Computed values

Task: estimate the DFT (r2SCAN) result for vacancy-mediated migration of Sb in niobium carbide [Fm-3m] (on C's site, paired with a vacancy of C).
Answer: Bader charge on Sb in the most stable configuration -0.71 e, μ(Sb) in the lowest-energy state 0 Bohr magnetons, relaxation volume Ω_rel of the lowest-energy state 20.1 Å³, shortest Sb-Nb distance in the lowest-energy state 2.53 angstrom and shortest Sb-C distance in the lowest-energy state 3.16 angstrom

Task: estimate the DFT (r2SCAN) result for a Cu substitutional on Ga (Cu_{Ga}) in zinc-blende gallium antimonide (charge -2, atom: Sb with 1 Cu at 2.52 Å and 3 Ga at 2.63 Å, 2.5 Å from the defect).
Answer: Sb Bader charge q (ground state) -0.23 e and change in Sb Bader charge relative to the perfect crystal 0.08 e